Calculated properties

formula & space group & theory & strongest IR peak position [cm-1] & IR intensity of the most intense mode [km/mol] & combined IR intensity of all vibrational modes [km/mol] & max. polar LO freq. [cm-1] \\
\hline
C$_{7}$H$_{3}$KN$_{2}$O$_{6}$ & C2/c, no. 15 & r²SCAN+rVV10 and r²SCAN & 1337 & 1079 & 4971 & 3220 \\
Sr$_{2}$CaUO$_{6}$ & P2$_{1}$/c, no. 14 & r2SCAN meta-GGA & 505 & 1433 & 7651 & 668 \\
Sr$_{3}$(BO$_{3}$)P & P6$_{3}$/mmc, no. 194 & r2SCAN meta-GGA & 1254 & 3083 & 5746 & 1300 \\
α-PbO2-type GeO$_{2}$ & - & r2SCAN meta-GGA & 356 & 533 & 2529 & 807 \\